Computed values

Crystal	Space group	System	Theory	Remark	A<sub>iso</sub>(²⁵Mg) [MHz]	Axial component b of the ²⁵Mg hyperfine tensor (A<sub>∥</sub> = A<sub>iso</sub> + 2b) [MHz]
B1 MgO	-	Mg-site B paired with Mg-site Ti, charge -1, spin 1, about Cs symmetry, nucleus: Mg with 6 O at 1.96 to 2.14 Å, 6.64 Å from the atom with the most spin	DD-PBE0 on HSE06 geometries	the isotropic part lacks core polarization	-1.18	-0.10
hexagonal GaN	-	Ga-site Al paired with Ga-site Mg, charge 0, spin 1/2, about C1 symmetry, nucleus: Mg with 4 N at 2.04 to 2.05 Å, part of the defect, 2.05 Å from the atom with the most spin	PBEsol on HSE06 geometries	may not be the lowest state of this charge; not fully relaxed; the cell is far too small for this state; not a gapped ground state in this method; the isotropic part lacks core polarization	0.90	-0.12
monoclinic HfO2	P21/c	F on O's site next to Mg on Hf's site, charge 0, spin 1/2, on the O site with 3 Hf at a mean 2.08 Å, about C1 symmetry, nucleus: Mg with 1 F at 2.07 Å and 6 O at 2.13 to 2.40 Å, part of the defect, 2.17 Å from the atom with the most spin	PBEsol on HSE06 geometries	this charge is never the stable one; the isotropic part lacks core polarization	1.99	-0.18
2H-AlN	-	Al-site Mg paired with a N monovacancy, charge -1, spin 1/2, about Cs symmetry, nucleus: Mg with 3 N at 2.03 to 2.07 Å, part of the defect, 3.0 Å from the atom with the most spin	DD-PBE0 on HSE06 geometries	the isotropic part lacks core polarization	0.47	-0.75
α-Al<sub>2</sub>O<sub>3</sub>	R-3c	Al-site Hf paired with Al-site Mg, charge +1, spin 1/2, about C1 symmetry, nucleus: Mg with 6 O at 1.89 to 2.36 Å, part of the defect, 2.36 Å from the atom with the most spin	DD-PBE0 on HSE06 geometries	the isotropic part lacks core polarization	2.06	-0.43
monoclinic Ga<sub>2</sub>O<sub>3</sub>	-	Ga-site Mg paired with Ga-site Si, charge +1, spin 1/2, on the Ga site with 4 O at a mean 1.84 Å and the Ga site with 6 O at a mean 2.00 Å, about C1 symmetry, nucleus: Mg with 6 O at 2.00 to 2.14 Å, part of the defect, 2.14 Å from the atom with the most spin	r²SCAN on HSE06 geometries	the isotropic part lacks core polarization	1.68	-0.19